DFT results

Formula, Space group, System, Functional, Remark, Result, measured
Al5LaY4, "P4/mmm, no. 123", -, DFT (PBEsol), -, density of states within about 0.4 eV of the Fermi energy 0.452 states/eV per atom, -
ordered In0.25Ga0.75P0.875As0.125, "Cm, no. 8", "neutral phosphorus-on-gallium antisite (PGa) (site 4 of 4), 32-atom cell, from the pure elements", DFT (LDA), doubtful: it includes the strain energy of another functional's geometry, energy of formation 2.4 eV, -
Al2O5V, "Cmcm, no. 63", "(001) surface plane, 9.6 Å film", r2SCAN+D3(BJ)-ATM, -, electron affinity χ 4.5 eV, -
Fe, "R-3m, no. 166", "(0001) surface plane, 7.7 Å film", SevenNet-0 (machine-learned potential), -, surface energy σ 1.2 J m-2, "Fe (δ, Im-3m): mean surface energy = 2.08 J/m² (at the melting point)"